[RPBE//r2SCAN+rVV10] adsorbate-free α-Al2O3(0001) surface, reaction HfCl4 → HfCl3* + Cl* (dissociative adsorption), surface supercell of 1.37 nm² (remark: not checked against measurements): reactant adsorption energy (negative if bound) = -2.32 eV, ΔE_rxn from the separated reactants to the product = -2.42 eV, reaction energy ΔE, separated reactants → product, at the most favorable site found = -2.83 eV